| formula | symmetry | system | method | remark | magnetic moment [μ_B/atom] |
|---|---|---|---|---|---|
| CsReCl6 | R-3m, rhombohedral | at 1 GPa | PBEsol+SOC | - | 0.23 |
| BaVH6 | R-3, rhombohedral | - | LDA | - | 0.14 |
| Mn2NiGa3 | P4/mmm, tetragonal | - | vdW-DF-cx | - | 0.73 |
| Zr2WCo3AlGe2 | Pm, monoclinic | - | GGA-PBEsol | - | 0.02 |
| TaCo2 | Cmcm, orthorhombic | on the lattice of TaRh2 | r²SCAN | - | 0.65 |
| Ti3Ru | Fm-3m, cubic | at 2.5 GPa | SCAN | - | 0.74 |
| Ru7Si2O12 | C2/c, monoclinic | on the lattice of Fe7Si2O12 | GGA-PBEsol | - | 0.02 |
| C14H14NiO16 | P-1, triclinic | - | rVV10 | - | 0.04 |
| Zr2CrMnCo2 | Cmcm, orthorhombic | +3% biaxial strain in the (100) plane | r²SCAN | doubtful: it relaxed to a cell whose proportions differ from the given one's by over 8% | 1.16 |
| CdNi2 | Pnma, orthorhombic | - | HSE12s | doubtful: the cell isn't fully relaxed | 0.67 |
| Ni5O8 | F-43m | - | GGA-PBEsol | - | 0.00 |
| Mn3Co5 | Pmm2, orthorhombic | +4.5% biaxial strain in the (001) plane | GGA-PBEsol | doubtful | 0.39 |